First-principles data

Sc3CuZnCd2Si2 [Amm2, #38] was studied in r²SCAN, where its R(589 nm) equals 52.98 %, its n at 589 nm equals 4.027, its extinction coefficient κ (λ = 589 nm) equals 2.998, its n at 193 nm equals 1.163 and its extinction coefficient κ (λ = 193 nm) equals 2.415.
SrWF6 [C2, #5] was studied in GGA-PBEsol, where its R(589 nm) equals 4.989 %, its n at 589 nm equals 1.575, its extinction coefficient κ (λ = 589 nm) equals 0.003 and its n at 193 nm equals 2.357.
A Sb dopant on a Hg site in zinc-blende HgTe (doped with 25% antimony) was studied in mBJ, where its R(589 nm) equals 40.34 %, its n at 589 nm equals 3.226 and its extinction coefficient κ (λ = 193 nm) equals 1.563.
Within r²SCAN, AlInCu [Ima2, #46] is found to have a R(589 nm) of 76.22 %, an extinction coefficient κ (λ = 589 nm) of 6.015, a n at 193 nm of 0.481 and an extinction coefficient κ (λ = 193 nm) of 2.089.